[PBEsol with the coupling to phonons] Ca2AgGa (Fm-3m): Sommerfeld coefficient = 8.34 mJ/(mol K²)
[PBEsol with the coupling to phonons] TlPbBi (P-6m2): Sommerfeld coefficient = 7.14 mJ/(mol K²)
[PBEsol with the coupling to phonons] NaCaAg2Te4 (I4mm): Sommerfeld coefficient = 4.19 mJ/(mol K²)
[PBEsol with the coupling to phonons] ThPt2Be2 (I4/mmm): Sommerfeld coefficient = 11.15 mJ/(mol K²)